DFT results

Compound & Space group & System & Functional & Calculated HOMO-LUMO energy gap ΔEHL [eV] \\
\hline
In7P2As5 & R3m, rhombohedral & neutral In-site vacancy (site 2 of 7), periodic cell with 42 atoms & LDA & 0.000 \\
ordered Ga0.25In0.75N & P-43m, cubic & substitutional C on the N site, 6.25% C doping & LDA & 0.000 \\